Computed values

Ga7P4As3 (R3, #146) was studied in GFN1-xTB (tight binding), where its elastic tensor component C44 equals 28.62 GPa, its Poisson's ratio νH in the Hill approximation equals 0.286, its empirical-model Hv equals 4.809 GPa, its polycrystalline P-wave velocity equals 4.968 km s⁻¹, its polycrystalline transverse sound velocity equals 2.722 km s⁻¹ and its θD from the mean sound velocity equals 317.3 K.
Within SevenNet-l3i5+D3(BJ) (machine-learned potential), Zn3In2Te6 (P3m1) is found to have an elastic tensor component C44 of 5.57 GPa and a Poisson's ratio νH in the Hill approximation of 0.376.